The etch step (*N)2SiF2 + HF(g) + H2O(g) → (*N)SiF3 + *NH + H2O(g) (HF breaking the Si-N back bond, with H2O as the proton's relay; once the site has reacted with 1 HF; the site also has a dative bond to *NH2) on β-Si3N4(0001) surface with 6.0 NH2 and 6.0 NH groups per nm² (periodic surface cell, 1.50 nm² in area) was studied in r2SCAN+rVV10 (remark: not checked against measurements; a proton is already shared or passed in the adsorbed state), where its co-adsorption energy of both molecules before reaction (negative if bound) equals -1.44 eV.
SOCl2 on Ir(111) precovered with 0.25 ML O in fcc sites, (2×2) cell (coverage 0.98 per nm², reacted: split into SOCl (on Ir and O) and Cl (on Ir), 1 S-Cl bond opened) was studied in rev-vdW-DF2 (remark: not checked against measurements; other products may be lower), where its reactive adsorption energy from the gas (negative if exothermic) equals -2.61 eV.
the reaction Rh(EtCp)* + H* → Rh* + EtCpH* on Rh(100) (EtCpH: 1-ethylcyclopentadiene) was studied in RPBE//rev-vdW-DF2 (remark: this method puts whole depositions too far uphill), where its reaction energy (each species adsorbed separately) equals 1.02 eV.
Within r2SCAN on r2SCAN+rVV10 geometries, a surface Ni atom (bonded to H and 4 Si, and to Si of the adsorbate; 0.2 Å above the adsorbate-free surface's top heavy atom) beside intact adsorbed SiH3(NMe2) on clean NiSi(010) surface (indexed in Pnma with b as the shortest axis) (0.89 nm⁻² coverage) (remark: the thin slab distorts; the surface is metastable, as it has a lower form) is found to have a Bader charge of Ni (ground state) of -0.52 e and a Bader charge of Ni (with the core hole, counting its charge) of -0.12 e.